Calculated properties

GaSb, P incorporated on the Ga sublattice by G0W0@r²SCAN + r²SCAN+rVV10 relaxation energies (remark: an unsure finite-size correction; spin-orbit coupling matters here, and is left out; not converged with the cell's size; not checked against measurements) => transition level above valence band (+1/0) 0.54 eV
defect complex of an oxygen vacancy and an added hydrogen atom near the a-SiO2/a-InGaZnO4 heterointerface, at a depth of 2.2 Å in amorphous InGaZnO4 from interface 2 by DFT-r2SCAN (remark: one site in one model; the passivant doesn't stay bonded at the defect; this method missed its lab check) => O-H bond length (charge state +3) 0.985 Å, harmonic O-H stretch wavenumber (charge state +3) 3339 cm-1, anharmonic O-H stretch wavenumber (charge state +3) 3043 cm-1, harmonic O-D stretch wavenumber (charge state +3) 2431 cm-1, anharmonic O-D stretch wavenumber (charge state +3) 2275 cm-1
amorphous TiO2 with 4.1 OH per nm², reaction C4H10O3P* + H2O → BuPO3H2 + OH* at a full inhibitor layer of butylphosphonic acid (bound by BuPO3H2 + OH* → PC4H10O3* + H2O; 3.4 per nm²), 1.46 nm² cell, gas at 10 Pa by transition-state theory on optB88-vdW//r²SCAN+rVV10 (remark: r2SCAN+rVV10 missed its lab check on layers' densities and losses; an unconfirmed saddle; one patch of a glass that a learned potential made; the loss may only thin the layer; the products lie above the transition state; the saddle covers only an earlier part of the step; the saddle covers only part of the step; the top comes before the co-reactant splits; with estimated vibrations) => log10 of the net rate per site in s⁻¹, ignoring competing reactions (150 °C) -12.8, log10 of the net rate per site in s⁻¹, ignoring competing reactions (250 °C) -9.9, log10 of the net rate per site in s⁻¹, ignoring competing reactions (350 °C) -8.0, log10 of the net rate per site in s⁻¹, ignoring competing reactions (450 °C) -6.6
β-Si3N4, Nb incorporated on the Si sublattice, net spin moment: 2 μB for charge -1, 1 μB for charge -2 by DFT-r2SCAN (remark: such barriers missed their lab check, and real ones can be far lower) => classical capture barrier from the configuration-coordinate curves (electron capture at charge -1) 0.05 eV, Marcus capture barrier (electron capture at charge -1) 0.07 eV
amorphous InGaZnO4 (cooled at 3 K/ps), O atom (bonded to 2 In and 2 Zn; 3.94 Å from the defect) at interstitial H (charge +1; as a hydroxyl; nearest metals Ga at 2.3 Å, In at 2.5 Å, In at 2.8 Å, In at 3.1 Å and Zn at 3.2 Å) by HSE06 on r²SCAN geometries (remark: such values missed their lab check; a learned potential made the glass) => quadrupole coupling C_Q of ¹⁷O 1.99 MHz
thermal atomic layer deposition of rhodium on Rh(111) with Rh(EtCp)(chd) as the precursor and H2O as the co-reactant, doses: 10 Pa for 2 s then 100 Pa for 10 s, with 5 s purges, chd: 1,3-cyclohexadiene by a mean-field microkinetic model on rev-vdW-DF2 (worse than guessing on published processes) (remark: this model missed its lab check; the model has no sink for the precursor's carbon, so any that stays limits growth; no sign that the precursor is stable; rests on which adsorbates are assumed to crowd each other; the precursor may go on decomposing, so the real window may end far lower; the film may be impure) => highest temperature of the ALD window (scanned from 50 to 400 °C) 400 °C
non-crystalline Ga2O3, Ga atom (neighbours O at 1.86, 1.88 and 1.89 Å; nearest metal Ga at 2.92 Å; 1.85 Å from the defect) with the most spin in its sphere at an O vacancy (charge +1; the missing O was bonded to 3 Ga; nearest metals Ga at 1.8 Å, Ga at 1.8 Å, Ga at 1.9 Å, Ga at 3.4 Å and Ga at 3.5 Å) by HSE06 on r²SCAN geometries (remark: a learned potential made the glass; this form is never the stable one in HSE06) => net s spin on the atom (in its PAW sphere) 0.133 electrons, net p spin on the atom (in its PAW sphere) 0.120 electrons, net d spin on the atom (in its PAW sphere) 0.008 electrons
NiSi [Pnma], Pt_Ni–Pt_Ni defect pair, MnP prototype, 96-site cell, d_pair = 3.41 Å, d_sites = 3.34 Å, 2 host atoms neighboring both defects by DFT-r2SCAN (remark: not checked against measurements) => binding energy (positive if they attract) -0.005 eV
CsCl-type RuAl by r²SCAN + SOC (remark: not checked against measurements) => squared Drude plasma energy 61.9 eV²
isolated Ru adatom on Cu(100) whose top layer contains Au at a fraction of 1/4 by transition-state theory on r²SCAN+rVV10 (remark: not checked against measurements; the adatom is metastable, as it's lower once it enters or rearranges the surface; the added element's arrangement is assumed) => rate per path of hopping in the easiest direction (25 °C) 390 s⁻¹, rate per path of hopping in the easiest direction (100 °C) 41000 s⁻¹, rate per path of hopping in the easiest direction (250 °C) 8.3e+06 s⁻¹, rate per path of hopping in the easiest direction (400 °C) 1.6e+08 s⁻¹
4-atom Au nucleus on a substrate-free MoS2 monolayer with one S vacancy for every 16 top S sites, energetically preferred 3D or upright adsorption geometry by r²SCAN+rVV10 => shortest Au-Au distance within the cluster 2.56 Å, shortest distance to a surface S atom 2.40 Å, net Bader charge on the cluster -0.45 e, net Hirshfeld spin moment on the cluster 0.0 μB, adhesion energy against the free cluster frozen in this shape (positive if bound) 4.24 eV
non-crystalline Al2O3 with 7.2 surface OH groups per square nanometer, reaction O-H* + MoCl5 → O-MoCl4* + HCl at a full inhibitor layer of butylsilane (bound by SiH3(nBu) + H* → SiC4H11* + H2; 2.7 per nm²), A = 1.11 nm², P = 10 Pa by transition-state theory on rev-vdW-DF2//r²SCAN+rVV10 (remark: not checked against measurements; an unconfirmed saddle; one patch of a glass that a learned potential made; the slab has a lower form; with estimated vibrations) => log10 of the rate constant of the reaction from the adsorbed state in s⁻¹ (400 °C) 3.7
transition state 3 in the aqueous-phase Ga–Sb scission of the GaSb model cluster Ga(OH)2(H2O)-SbH2 by H3PO4, 3 further explicit waters, etchant at 1 mol/L, a path on which the metal first binds the new group; at this point: Ga-Sb breaks by B3LYP-D4/C-PCM => Ga-Sb distance (bond to the leaving group) 3.138 Å, magnitude of the imaginary frequency 80 cm-1
hydrogen adatom on amorphous HfO2 with a surface OH density of 6.7 per nm², surface concentration 0.84E14 cm-2 by r²SCAN+rVV10 in VASP (remark: not checked against measurements; one small patch, and a learned potential made the glass) => adsorption energy (negative if bound) -0.72 eV, adsorption energy (against half a free H2 molecule) 1.62 eV
hydrolytic breaking of the Si-Si bond by aqueous acid (H3O⁺) in silicon modeled as the cluster Si(SiH3)(OH)2-SiH3, 3 extra explicit H2O, [etchant] = 1 M, direct route, no adduct by LC-ωPBE-D3(BJ)/SMD//B3LYP-D4 (remark: this method missed its lab check; probably too high, as the hydronium must stay beside the bond) => Gibbs energy barrier at 25 °C (largest rise from the reactants or any minimum reached first) 152.3 kJ/mol, log10 of the Eyring rate per bond in s⁻¹ (25 °C, 1 mol/L of etchant) -13.9
dried amorphous SiO2, with strained, exposed Si and 1.4 free OH per nm², reaction PH2(tBu) → PH(tBu)* + H* (opening one of the surface's Si-O bonds; PH2(tBu) = (tert-butyl)phosphine), 1.45 nm² cell by ωB97M-V//r²SCAN+rVV10 (remark: not checked against measurements; one patch of a glass that a learned potential made; the slab has a lower form) => reaction energy (from the separated reactants to the adsorbed products) -0.77 eV
intermediate in the aqueous oxidation of the Si-Ge bond of Si(OSiH3)2(GeH3)-GeH3 (a cluster model of SiGe under its native oxide) by HO2⁻, 3 further explicit waters, etchant at 1 mol/L, multistep oxidation; at this point: adduct by B3LYP-D4/C-PCM => Si-Ge distance (bond to the leaving group) 2.411 Å
amorphous phase of In-Ga-Zn-O with 3:1:2 cation stoichiometry, Ga atom (bonded to 4 O; 3.89 Å from the defect) at an O vacancy (charge 0; the missing O was bonded to 2 In and 1 Ga; nearest metals In at 1.7 Å, In at 2.3 Å, Ga at 2.4 Å, Ga at 3.1 Å and Zn at 3.5 Å) by LAK on r²SCAN geometries (remark: such values missed their lab check; a learned potential made the glass; it may ionize in a larger cell) => quadrupole coupling C_Q of ⁷¹Ga 18.8 MHz
gaseous Mo(O2CH)2, name: bis(formato)molybdenum by B2GP-PLYP-D3(BJ)//ωB97X-D3(BJ) (remark: not checked against measurements; spin-contaminated) => vertical electron affinity 0.18 eV
gas-phase dissociation GeF4(OMe2) → GeF3(OMe2) + F by PBE0-D3(BJ)//ωB97X-D3(BJ) (remark: not checked against measurements) => bond dissociation energy at 0 K 5.03 eV
the reaction cyclo[C(CH(CH3)2)CHCH2C(CH3)CHCH]* → cymene* + H* on Ru(10-11), cymene: p-cymene by harmonic transition-state theory on optB88-vdW//rev-vdW-DF2 (remark: the same calculation in rev-vdW-DF2 missed its lab check on barriers; the saddle is mainly another motion than the bond's breaking) => log10 of the forward rate constant in s⁻¹ (200 °C) 8.8, log10 of the forward rate constant in s⁻¹ (300 °C) 9.6, log10 of the forward rate constant in s⁻¹ (400 °C) 10.1, log10 of the backward rate constant in s⁻¹ (300 °C, per site at unit coverages) 2.1
cubic diamond (C), interstitial Zn (Zn_i) diffusion, path: the lowest for long-range travel, charge +2 by DFT-PBEsol (remark: the same calculation in r2SCAN missed its lab check) => lowest principal value of the saddle's elastic dipole less the ground state's orientation average (positive if it expands the crystal) -17.7 eV, middle principal value of the saddle's elastic dipole less the ground state's orientation average (positive if it expands the crystal) 14.4 eV, highest principal value of the saddle's elastic dipole less the ground state's orientation average (positive if it expands the crystal) 14.4 eV
AlN, C incorporated on the Al sublattice, charge 0, spin 1/2, about Cs symmetry, nucleus: C with 3 N at 1.48 to 1.49 Å, part of the defect and with the most spin by r²SCAN on HSE06 geometries => net spin on the atom (in its Voronoi cell) 0.653 electrons
an O vacancy near the interface of amorphous Al2O3 on bixbyite In2O3(001), 1.9 Å into the amorphous Al2O3 from interface 2, at a site bonded to 3 Al by DFT-HSE06 (remark: one site in one model; this method missed its lab check) => isotropic Al-27 hyperfine coupling of the atom with the most spin (charge state +1) 701.4 MHz